Calculations on S added to a Ga dangling bond backed by two As and one O, near the interface between Al2O3 and the cation-terminated (001) face of In0.5Ga0.5As (0.4 Å into the In0.5Ga0.5As from interface 1, the upper cation-terminated (001) face of In0.5Ga0.5As against Al2O3) with HISS (remark: one site in one model; the site was built around H, so may be tight; a lower structure may be missing; the passivant also bonds to other atoms; not checked against measurements) yield a binding energy Eb referenced to an isolated S atom, positive for a bound state, with the defect charge unchanged at +1 of 3.35 eV, a binding energy Eb referenced to an isolated S atom, positive for a bound state, with the defect charge unchanged at 0 of 3.21 eV, a binding energy Eb referenced to an isolated S atom, positive for a bound state, with the defect charge unchanged at -1 of 4.43 eV, an energy released on binding a free S atom when EF lies at the top of the In0.5Ga0.5As valence band of 3.35 eV, a S binding energy relative to the gas-phase atom (positive when bound, EF midway between the VBM and CBM of In0.5Ga0.5As) of 3.35 eV and a BE w.r.t. free S atom (positive = bound, EF at In0.5Ga0.5As CB edge) of 3.92 eV.

With r2SCAN meta-GGA, we obtain for an O vacancy with added S near the interface of amorphous La2O3 on amorphous SiO2 (1.8 Å into the amorphous La2O3 from interface 1) (remark: one site in one model; the defect moves or rebonds away from this site; a lower structure may be missing; includes a wider rearrangement of the stack; its depth differs with its charge; not checked against measurements) a dissociation energy for release of a free S atom, EF at midgap of a-La2O3 of 4.62 eV.